DFT results

Within rev-vdW-DF2, a 2D sheet of WMoO₆ [#31] (1 monolayer) is found to have a cleavage energy of 0.29 J/m2. Within optB88-vdW, a 2D sheet of SiSSe [#156] (2 ML) (remark: doubtful) is found to have an electron affinity of 5.78 eV. Within rev-vdW-DF2, a 2D sheet of BN [#187] (1 monolayer) is found to have a cleavage energy of 0.35 J/m2. Cd₂Zn₂PbGeO₈ [#25] was studied in PBE, where its mean distance from Ge to its 6 nearest neighbours equals 2.018 Å. A neutral Y-site vacancy (site 1 of 2) in SmY [#187] (periodic cell with 32 atoms) was studied in PBEsol (remark: doubtful), where its density of states within about 0.4 eV of the Fermi level equals 3.906 states/eV per atom and its spin polarisation near the Fermi level equals 1.07 %. A 2D sheet of Sb₄Se₃Te₃ [#6] (2 ML) was studied in HSE06, where its calculated smallest direct gap equals 0.662 eV. MoSeTe [#6] was studied in r2SCAN+D3(BJ), where its lattice constant a equals 6.138 Å, its lattice constant b equals 3.381 Å and its lattice constant c equals 13.49 Å. the MgZn₃O₄ (0 1 0) surface [#38] (3.9 Å thick layer) was studied in PBEsol, where its work function equals 5.63 eV. Within PBE, a Pt dopant on a Ni site (next to 8 Al and 6 Ni) in CoNi₃Al₄ [#123] (16.7% Pt doping, +1.5% biaxial strain in the (001) plane) is found to have a density of states within about 0.4 eV of the Fermi level of 0.537 states/eV per atom, a spin polarisation near the Fermi level of -7.58 %, a net spin moment of the cell of 0.879 μB and a largest spin moment on one atom of 0.337 μB. Within PBEsol, dhcp Al is found to have a lattice constant a of 2.824 Å, a lattice constant c of 9.403 Å, a density of 2.760 g/cm³, a mean distance to the nearest neighbour of 2.824 Å and a shortest distance between two atoms of 2.824 Å. In experiments on Al (cubic, Fm-3m), the density is 2.7 g/cm³ (293 K). Within PBE+D3(BJ), a Br dopant on a S site (site 2 of 3) in NbMoS₃Se [#156] (substitution level 1/12) is found to have a density of states within about 0.4 eV of the Fermi level of 0.347 states/eV per atom. Within PBEsol, the Li₃Cl₂I (1 1 0) surface [#139] (13.7 Å thick layer) is found to have an electron affinity of 1.51 eV.